Computed values

Q: What does r²SCAN+rVV10 give for orthorhombic Ba6PS4 [Cmcm]?
A: The Bader partial charge averaged over Ba sites is 1.33 e, the Bader partial charge averaged over P sites is -1.94 e and the Bader partial charge averaged over S sites is -1.48 e.

Q: What does r²SCAN+U+rVV10 give for trigonal Cs3Fe2Cl9 [P-3m1]?
A: The Bader partial charge averaged over Cs sites is 0.87 e, the Bader partial charge averaged over Fe sites is 1.66 e and the Bader partial charge averaged over Cl sites is -0.66 e.

Task: estimate the r2SCAN meta-GGA result for rhombohedral CaHf2Zn9 [R-3m].
Answer: Bader partial charge averaged over Ca sites 1.35 e, Bader partial charge averaged over Hf sites 1.19 e and Bader partial charge averaged over Zn sites -0.41 e

Task: estimate the r²SCAN+rVV10 result for C10H11N3OS [P-1].
Answer: Bader partial charge averaged over C sites 0.32 e, Bader partial charge averaged over H sites 0.05 e, Bader partial charge averaged over O sites -0.77 e, Bader partial charge averaged over N sites -1.05 e and Bader partial charge averaged over S sites 0.12 e

Q: What does r2SCAN meta-GGA give for Fe3RhPt2 [P4/mmm]?
A: The Bader partial charge averaged over Fe sites is 0.76 e, the Bader partial charge averaged over Rh sites is -0.66 e and the Bader partial charge averaged over Pt sites is -0.81 e.

Task: estimate the r²SCAN+U result for cubic CaCrF6 [Fm-3m].
Answer: Bader partial charge averaged over Ca sites 1.73 e, Bader partial charge averaged over Cr sites 2.38 e and Bader partial charge averaged over F sites -0.68 e

Q: What does r2SCAN meta-GGA give for monoclinic Cs2NaVO4 [P2_1/m]?
A: The Bader partial charge averaged over Cs sites is 0.85 e, the Bader partial charge averaged over Na sites is 0.88 e, the Bader partial charge averaged over V sites is 2.20 e and the Bader partial charge averaged over O sites is -1.20 e.

Q: What does r²SCAN+U give for orthorhombic V2O3F [Amm2]?
A: The Bader partial charge averaged over V sites is 2.12 e, the Bader partial charge averaged over O sites is -1.15 e and the Bader partial charge averaged over F sites is -0.77 e.

Task: estimate the r²SCAN+U result for rhombohedral K6Na2MnW6O24·12H2O [R-3m].
Answer: Bader partial charge averaged over K sites 0.89 e, Bader partial charge averaged over Na sites 0.90 e, Bader partial charge averaged over Mn sites 2.01 e, Bader partial charge averaged over W sites 3.12 e, Bader partial charge averaged over O sites -1.18 e and Bader partial charge averaged over H sites 0.62 e

Q: What does r2SCAN meta-GGA give for simple cubic As?
A: The Bader partial charge averaged over As sites is 0.00 e.

Task: estimate the r2SCAN meta-GGA result for tetragonal NbNi15Sn4 [P4/mmm].
Answer: Bader partial charge averaged over Nb sites 1.29 e, Bader partial charge averaged over Ni sites -0.23 e and Bader partial charge averaged over Sn sites 0.56 e

Q: What does r²SCAN+rVV10 give for triclinic C12H9BBr6MoN4O2 [P-1]?
A: The Bader partial charge averaged over Mo sites is 1.55 e, the Bader partial charge averaged over B sites is 2.07 e, the Bader partial charge averaged over C sites is 0.27 e, the Bader partial charge averaged over O sites is -1.23 e, the Bader partial charge averaged over N sites is -0.92 e and the Bader partial charge averaged over H sites is -0.10 e.

Q: What does r2SCAN meta-GGA give for orthorhombic ScPd3Au2 [Cmmm]?
A: The Bader partial charge averaged over Sc sites is 1.71 e, the Bader partial charge averaged over Pd sites is -0.29 e and the Bader partial charge averaged over Au sites is -0.42 e.

Q: What does r2SCAN meta-GGA give for monoclinic Rb5P3O10 [C2/c]?
A: The Bader partial charge averaged over Rb sites is 0.89 e, the Bader partial charge averaged over P sites is 3.83 e and the Bader partial charge averaged over O sites is -1.59 e.

Task: estimate the r2SCAN meta-GGA result for tetragonal FeRhPd [I4mm].
Answer: Bader partial charge averaged over Fe sites 0.73 e, Bader partial charge averaged over Rh sites -0.36 e and Bader partial charge averaged over Pd sites -0.36 e

Task: estimate the r²SCAN+rVV10 result for rhombohedral VS2 [R-3m].
Answer: Bader partial charge averaged over V sites 1.58 e and Bader partial charge averaged over S sites -0.79 e